First-principles data

compound & symmetry & method & calculated smallest direct gap [eV] \\
\hline
monoclinic Be$_2$Si$_2$PBi$_3$ & C2, no. 5 & HSE12s & 0.854 \\